Simulation summary

Q: What does DFT-r2SCAN give for NdPO4 (space group P6222) (at 600 K)?
A: The median mean free path of heat-carrying phonons is 15 nm, the median group velocity of heat-carrying phonons is 3.0 km s⁻¹ and the thermal-conductivity-weighted median phonon lifetime is 4.0 ps.

Task: estimate the r²SCAN+SOC result for holes in Bi2ZnTiO6 (space group Cm).
Answer: Seebeck coefficient at 900 K and a carrier concentration of 1e+18 cm⁻³ 655 μV/K, Seebeck coefficient at 900 K and a carrier concentration of 1e+19 cm⁻³ 458 μV/K, Seebeck coefficient at 900 K and a carrier concentration of 1e+20 cm⁻³ 260 μV/K and Seebeck coefficient at 900 K and a carrier concentration of 1e+21 cm⁻³ 81 μV/K

Q: What does DFT-r2SCAN give for AuCuS (space group Cmcm, #63) (at 300 K)?
A: The κ_L ∥ a (within one 100 nm grain) is 3.4 W/mK, the b-axis lattice thermal conductivity of a single 100 nm grain is 1.1 W/mK and the lattice contribution to the thermal conductivity along c within one grain of size 100 nm is 2.4 W/mK.

Q: What does DFT-r2SCAN give for Al3CaLaO7 (space group P2_1, #4) (remark: signs depend on the cell's orientation)?
A: The piezoelectric stress constant (e34) is -0.02 C/m² and the piezoelectric stress constant (e36) is -0.78 C/m².

Task: estimate the r²SCAN+SOC result for electrons in the conduction band of BBi3O9Te (space group P6_3, #173).
Answer: Seebeck coefficient at 600 K and a carrier concentration of 1e+18 cm⁻³ -597 μV/K, Seebeck coefficient at 600 K and a carrier concentration of 1e+19 cm⁻³ -400 μV/K, Seebeck coefficient at 600 K and a carrier concentration of 1e+20 cm⁻³ -207 μV/K and Seebeck coefficient at 600 K and a carrier concentration of 1e+21 cm⁻³ -50 μV/K

Task: estimate the DFT-r2SCAN result for Ba3IrO9RuZn (space group P-3m1, #164) (remark: has imaginary modes).
Answer: most negative phonon frequency -574 cm^-1

Task: estimate the DFT-HSE06 result for positive charge carriers (holes) in Cs3F6Tb (space group Fm-3m, #225).
Answer: Seebeck coefficient at 600 K and a carrier concentration of 1e+18 cm⁻³ 858 μV/K, Seebeck coefficient at 600 K and a carrier concentration of 1e+19 cm⁻³ 660 μV/K, Seebeck coefficient at 600 K and a carrier concentration of 1e+20 cm⁻³ 461 μV/K and Seebeck coefficient at 600 K and a carrier concentration of 1e+21 cm⁻³ 260 μV/K

Q: What does DFT-r2SCAN give for La2Ru2Zn3 (space group C2/m, #12)?
A: The superconducting gap Δ is 0.40 meV, the relative variation of the superconducting energy gap Δ is 85 %, the superconducting London penetration depth is 91 nm, the ξ is 100 nm, the renormalized Sommerfeld coefficient γ_0(1 + λ_ep) is 16 mJ/(K² mol of formula units) and the Fermi-level density of states g(E_F) summed over spin is 0.57 per eV per atom.

Q: What does DFT-r2SCAN give for LiNdO6Ti2 (space group Pmc2_1, #26)?
A: The phonon free energy F_ph(50 K) is 68 meV per atom, the phonon free energy F_ph(100 K) is 67 meV per atom, the phonon free energy F_ph(200 K) is 59 meV per atom, the phonon free energy F_ph(298 K) is 45 meV per atom, the phonon free energy F_ph(600 K) is -36 meV per atom and the phonon free energy F_ph(1000 K) is -198 meV per atom.

Q: What does r²SCAN+rVV10 give for β-gold monoselenide?
A: The average on-site harmonic force constant for gold is 152 N/m and the average on-site harmonic force constant for selenium is 154 N/m.

Q: What does HSE06+SOC give for positive charge carriers (holes) in B2 barium sulphide?
A: The Seebeck coefficient at 900 K and a carrier concentration of 1e+18 cm⁻³ is 764 μV/K, the Seebeck coefficient at 900 K and a carrier concentration of 1e+19 cm⁻³ is 566 μV/K, the Seebeck coefficient at 900 K and a carrier concentration of 1e+20 cm⁻³ is 370 μV/K and the Seebeck coefficient at 900 K and a carrier concentration of 1e+21 cm⁻³ is 193 μV/K.

Q: What does DFT-r2SCAN give for yttrium dioxymonocyanamide (Y2O2(CN2)) (space group P-3m1, #164)?
A: The pressure shift rate of the highest-frequency vibrational mode is 6.8 cm-1/GPa, the mode Grüneisen parameter γ(ω_max) is 0.41, the minimum mode Grüneisen parameter γ_min (ω ≥ 50 cm-1) is -0.3 and the volumetric elastic modulus is 129 GPa.